Simulation summary

Formula; Case; Functional; Remark; Result
a Ga vacancy near the interface of SiO2 on the polar faces of Al0.25Ga0.75N; 0.8 Å into the Al0.25Ga0.75N from interface 1, the metal face, (0001), of Al0.25Ga0.75N against SiO2, at a site bonded to 3 N + 1 O; r²SCAN; "one site in one model; a metastable level in HSE06; includes a wider rearrangement of the stack; not converged with the cell's size; the same calculation in HSE06 missed its lab check"; "trap energy ET − EV for the 0/-1 transition, with respect to the Al₀.₂₅Ga₀.₇₅N valence band 1.62 eV; trap energy ET − EV for the -1/-2 transition, with respect to the Al₀.₂₅Ga₀.₇₅N valence band 1.34 eV"
N vacancy near the Si₃N₄/polar-Al₀.₂₅Ga₀.₇₅N interfaces; interface 1, a-Si₃N₄ on the metal face of Al₀.₂₅Ga₀.₇₅N(0001), 1.5 Å into the Si₃N₄, Ga/Si coordination 1/2; r²SCAN; "one site in one model; the defect moves or rebonds away from this site; not converged with the cell's size; the same calculation in HSE06 missed its lab check"; trap energy ET − EV for the +1/-1 transition, with respect to the Al₀.₂₅Ga₀.₇₅N valence band 1.84 eV